Simulation summary

Formula, System, Method, Remark, Energy of the transition state relative to the neutral site alone and HF in the gas [eV]
an O vacancy near the interface of Si4O5N2 on Si(001), "4.7 Å into the amorphous Si4O5N2 from interface 1, total charge 0, reaction: among the atoms of Si-Si + HF, a step that breaks F-H and forms Si-H and Si-F", r²SCAN, one path at one site in one model; a more direct path may be much lower; may include a change elsewhere in the stack; not checked against measurements, 0.22